Calculated properties

| Compound | Case | Method | V-O WBO (bond to leaving group) | IAO charge on the central V atom [e] | IAO charge on the leaving O [e] | Wiberg bond index of the newly formed V–F bond |
|---|---|---|---|---|---|---|
| intermediate in the aqueous cleavage of the V-O bond of VO(OH)₂-OVO(OH)₂ (a cluster model of V₂O₅) by HF with H₃O⁺ | 3 further explicit waters, etchant at 1 mol/L, its parts already together, a path on which the metal first binds the new group; at this point: with the bond whole and a new group other than water on the metal | ωB97M-V/SMD//B3LYP-D4 | 0.77 | 1.51 | -0.74 | 0.68 |